DFT results

Task: estimate the harmonic transition-state theory on RPBE//rev-vdW-DF2 result for the reaction MoCp(CO)2(NO)* → Mo(cyclo[CCHCHCHCH])(CO)2(NO)* + H* on Mo(321) (remark: it probably has a faster way to split).
Answer: log10 of the forward rate constant in s⁻¹ (200 °C) -0.1, log10 of the forward rate constant in s⁻¹ (300 °C) 2.1, log10 of the forward rate constant in s⁻¹ (400 °C) 3.7, log10 of the backward rate constant in s⁻¹ (300 °C, per site at unit coverages) -2.7 and log10 of the reaction probability per collision from the gas (300 °C) 0.0

Task: estimate the r²SCAN-D4//ωB97X-D3(BJ) result for the gas-phase dissociative ionization e⁻ + BCl2(OMe) → BCl2⁺ + OCH3 + 2 e⁻ (remark: not checked against measurements).
Answer: thermochemical threshold energy at 0 K 12.92 eV

Q: What does PBEsol on r²SCAN+rVV10 geometries give for a free-standing (111) film of 5 cation layers cut from polar orthorhombic (Pca21) HfO2 (polar axis c, with 1 × (O replaced by 2 Cl) on each face per 45 Å² cell) (remark: not checked against measurements)?
A: The energy of the crystal that it was cut from relative to the bulk monoclinic (P21/c) phase is 60.0 meV per cation and the vacuum level at the polarization's positive face minus that at its negative face is -1.87 eV.

Task: estimate the HSE06-D3(BJ)//r²SCAN+rVV10 result for the reaction Sn-O-H* + Hf(NMe2)4 → Sn-O-Hf(NMe2)3* + HNMe2 (next cycle's ligand exchange; following O-H* + SnCl4 → O-SnCl3* + HCl and then O-SnCl3* + H2O → O-SnCl2(OH)* + HCl and then O-SnCl2(OH)* + H2O → O-SnCl(OH)2* + HCl and then O-SnCl(OH)2* + H2O → O-Sn(OH)3* + HCl; the grafted Sn is bonded to one O and one OH of the surface) on low-cristobalite SiO₂(101) with 4.9 single silanol groups per square nanometre (1.63 nm² simulation cell) (remark: not checked against measurements).
Answer: adsorption energy before reaction (negative if bound) -2.40 eV

Q: What does HSE06 on r²SCAN geometries give for slip by 1/3[11-20] on (0001) in Al2O3 (R-3c) (between atomic planes 0.48 Å apart) (remark: not checked against measurements; the true top may lie between two points)?
A: The unstable stacking fault energy (also relaxed sideways) is 2537 mJ/m².

Q: What does r²SCAN+rVV10 give for tricarbonyl(trimethylenemethane)ruthenium adsorbed on a full inhibitor layer of pyridine (bound by pyridine → pyridine*; 2.5 per nm²), less one molecule per cell, on clean Ru(0001) (1.57 nm² periodic slab model) (remark: not checked against measurements)?
A: The molecular adsorption energy (negative if bound) is -3.12 eV.

Q: What does ωB97M-V//ωB97X-D3(BJ) give for the gas-phase dissociative ionization e⁻ + Ir(Me-amd)(cod) → Ir(cod)⁺ + Me-amd + 2 e⁻ (Me-amd: N,N'-dimethylacetamidinato, cod: 1,5-cyclooctadiene) (remark: not checked against measurements)?
A: The thermochemical threshold energy at 0 K is 10.67 eV.

Q: What does HSE06 on r²SCAN geometries give for an O atom (bonded to 1 In, 1 Ga and 2 Zn at 1.89 to 2.17 Å) in amorphous In-Ga-Zn oxide (In:Ga:Zn = 1:1:4) (defect-free, quenched sample 3) (remark: such values missed their lab check; a learned potential made the glass)?
A: The quadrupole coupling C_Q of ¹⁷O is -2.94 MHz.

Q: What does HSE06 at r²SCAN's lattice give for the Ge_Ga–Hᵢ complex in beta-gallia (charge 0, at a 4-fold site of Ga, C1 symmetry, local vibrational mode: the 3rd highest of 3, a bend or wag of H across its bonds to Ge and Ga)?
A: The harmonic wavenumber is 1111 cm-1.

Q: What does DFT (PBEsol) give for the Σ29 (423)[11-2] symmetric tilt grain boundary in diamond-cubic Ge (remark: not checked against measurements; a lower structure may exist; may depend on the cell's size)?
A: The grain boundary energy is 0.574 J/m².

Q: What does ωB97M-V/SMD//B3LYP-D4 give for the rupture of the Si–N linkage of the Si(OH)₂-NH moiety in a ring-shaped silicon nitride model cluster, Si(OH)₂NH(SiH₂NH)₃, by H₃PO₄ in water (associative attack at 1 molar etchant, with 3 more water molecules included explicitly) (remark: this method missed its lab check; the change with temperature is unreliable; ωB97M-V's Si-N barriers are far below those from measured etch rates)?
A: The Gibbs energy barrier at 80 °C (largest rise from the reactants or any minimum reached first) is 50.5 kJ/mol, the log10 of the Eyring rate per bond in s⁻¹ (80 °C, 1 mol/L of etchant) is 5.4, the Gibbs energy barrier at 160 °C (largest rise from the reactants or any minimum reached first) is 68.2 kJ/mol and the log10 of the Eyring rate per bond in s⁻¹ (160 °C, 1 mol/L of etchant) is 4.7.

Q: What does r²SCAN+rVV10 give for SiCl2 adsorbed on Si0.5Ge0.5(100)-(2×1), with one H on each dimer atom (coverage 0.82 per nm², intact) (remark: not checked against measurements; one random arrangement of the alloy; at best metastable, as a reacted form is lower in r2SCAN+rVV10)?
A: The adsorption energy (negative if bound) is -0.70 eV.

Task: estimate the r²SCAN on HSE06 geometries result for the P_Si–v_N complex in beta-trisilicon tetranitride (charge -3, spin 1/2, on the N site with 3 Si at a mean 1.74 Å, about Cs symmetry, nucleus: P with 2 Si at 2.16 Å, part of the defect and with the most spin) (remark: its atoms moved far from the named sites).
Answer: net spin on the atom (in its Voronoi cell) 0.534 electrons

Q: What does HSE06 + Boltzmann transport with a constant relaxation time give for cubic LuAu₂In (No. 225) (r2SCAN-optimized geometry) (remark: the same calculation in r2SCAN missed its lab check on Hall coefficients for a constant mean free path; the mean Hall coefficient's sign depends on the scattering that is assumed)?
A: The ordinary weak-field Hall coefficient at 295 K (negative if electron-like) is -0.089 ×10⁻¹⁰ m³/C.

Task: estimate the HSE06 on r²SCAN geometries result for an O atom (bonded to 1 In, 2 Ga and 1 Zn; 3.28 Å from the defect) at interstitial H (charge -1; as H on metal; nearest metals Zn at 1.6 Å, Ga at 2.0 Å, Zn at 2.2 Å, Zn at 2.8 Å and Ga at 2.9 Å) in amorphous InGaZnO₄ quenched at 3 K/ps (remark: such values missed their lab check; a learned potential made the glass; usually not the lowest form at this charge).
Answer: quadrupole coupling C_Q of ¹⁷O -3.76 MHz

Task: estimate the ωB97M-V//ωB97X-D3(BJ) result for the gas-phase dissociative ionization e⁻ + IrF(NH2) → Ir(NH2) + F⁺ + 2 e⁻ (remark: not checked against measurements; a ground state's spin is unsure).
Answer: thermochemical threshold energy at 0 K 22.11 eV

Q: What does ωB97M-V/SMD//B3LYP-D4 give for the first transition state in the aqueous cleavage of the Si-O bond of SiF2-O in the ring SiF2O(SiH2O)3 (a cluster model of SiO2) by acid hydrolysis with H3O⁺ (3 further explicit waters, etchant at 1 mol/L, associative path; at this point: Si-O forms)?
A: The Si-O Wiberg bond order (bond to the leaving group) is 0.73, the intrinsic atomic orbital charge on the central Si is 2.02 e, the intrinsic atomic orbital charge on the leaving O is -1.01 e and the Si-O Wiberg bond order (forming bond) is 0.20.

Task: estimate the r²SCAN+rVV10 result for the reaction Si-O + HF → Si-F + H-O of one molecule with one Si-O bond in vitreous Si₄O₅N₂ (site selected as typical, Si–O distance 1.62 Å, first shell of 4 O for the attacked Si and 2 Si for the leaving O, Si–O–Si = 131°) (remark: this method missed its lab check on reaction energies; a learned potential made the glass).
Answer: reaction energy (from the free gas and the empty glass, negative if favourable) 0.18 eV

Q: What does transition-state theory on RPBE with PBEsol's prefactor give for a single adatom of Ru at a step of type A (square microfacet) on Pt(111) (remark: the same calculation in r2SCAN+rVV10 missed its lab check on barriers; the adatom is metastable, as it's lower once it enters or rearranges the surface; the prefactor is assumed, and may be tenfold off)?
A: The rate per path of descending the step by exchange (25 °C) is 7.9e+09 s⁻¹, the rate per path of descending the step by exchange (100 °C) is 2.6e+10 s⁻¹ and the rate per path of descending the step by exchange (250 °C) is 1e+11 s⁻¹.

Q: What does PBEsol on HSE06 geometries give for C_B in zinc-blende boron nitride (charge 0, spin 1/2, about C3v symmetry, nucleus: N with 4 B at 1.55 to 1.56 Å, 3.75 Å from the atom with the most spin, mean of 3 alike) (remark: this charge is never the stable one)?
A: The isotropic ¹⁴N hyperfine coupling a is 8.32 MHz, the axial ¹⁴N hyperfine coupling b (A∥ = a + 2b) is 0.23 MHz, the quadrupole coupling eQVzz/h of ¹⁴N is 0.06 MHz and the net spin on the atom (in its Voronoi cell) is 0.006 electrons.

Q: What does r²SCAN-D4/SMD//B3LYP-D4 with 12 explicit outer waters give for the aqueous-phase ligand substitution step [Hf(OH)₆]²⁻ + HF ⇄ [HfF(OH)₅]²⁻ + H₂O (remark: not checked against measurements, and ωB97M-V/SMD's mean absolute error on binding constants is 1.8 log units; a structure keeps a stray imaginary mode)?
A: The log10 of the equilibrium constant at 25 °C is 8.6.

Task: estimate the DFT (r2SCAN) result for an O atom (bonded to 3 Ga; 3.10 Å from the defect) at interstitial H (charge +1; as a hydroxyl; nearest metals Ga at 2.4 Å, Zn at 2.4 Å, Ga at 2.6 Å, Ga at 3.1 Å and Ga at 3.2 Å) in amorphous Ga-Zn oxide (Ga:Zn = 5:1) (remark: such values missed their lab check; a learned potential made the glass).
Answer: quadrupole coupling C_Q of ¹⁷O 5.76 MHz and field-gradient asymmetry η 0.16

Task: estimate the hybrid DFT (HSE06) result for Zr3Al3C5 (P63/mmc) (r2SCAN structure).
Answer: ballistic conductance per area (across the (0001) plane) 0.0321 ×10¹⁵ S/m², ballistic conductance per area (across the (10-10) plane) 0.283 ×10¹⁵ S/m², ballistic conductance per area (across the (11-20) plane) 0.284 ×10¹⁵ S/m² and ballistic conductance per area (across the (10-11) plane) 0.281 ×10¹⁵ S/m²

Q: What does r²SCAN-D4//ωB97X-D3(BJ) give for the process CH₂(SiCl₃)₂(g) + e⁻ → SiCl₃CH₂SiCl₂(g) + Cl⁺(g) + 2e⁻ (parent molecule: bis(trichlorosilyl)methane) (remark: not checked against measurements)?
A: The thermochemical threshold energy at 0 K is 17.67 eV.